Simulation summary

1. Cd4S5Zn (R3m): GGA-PBEsol enthalpy of formation -0.66 eV atom⁻¹
2. Al4In3Sb7 (R3m): GGA-PBEsol stiffness matrix element C13 27.11 GPa, stiffness matrix element C33 92.56 GPa, stiffness matrix element C44 22.15 GPa, Poisson's ratio from the Hill-averaged bulk and shear moduli 0.280, Vickers hardness HV from an empirical formula 3.790 GPa, polycrystalline longitudinal sound velocity 4.081 km/s
3. Ba2CdO6Ru (C2/m): HSE06 (remark: doubtful: the cell isn't fully relaxed) maximum atom-resolved spin moment 1.171 Bohr magnetons
4. MgZr (P4/nmm): HSE06 (remark: doubtful: it includes the strain energy of another functional's geometry) enthalpy of formation -0.03 eV atom⁻¹
5. Nb2TiV (F-43m): HSE06 electronic density of states near the Fermi level (within about 0.2 eV) 1.472 states/eV per atom, average electron speed at the Fermi level 4.329 10⁵ m/s
6. Ag2LiMg4 (R-3m): r²SCAN enthalpy of formation -0.13 eV atom⁻¹
7. Pt2RhSn (P4/mmm), under uniaxial strain of +1.2% in the [110] direction: r²SCAN mean lateral strain ε_lat -0.359 %
8. BaCa2S3 (Immm): r²SCAN lowest optical phonon frequency at Γ (imaginary shown as negative) 89.35 cm^-1, relative permittivity εr (electronic contribution, averaged over directions) 4.544, mean long-wavelength refractive index 2.132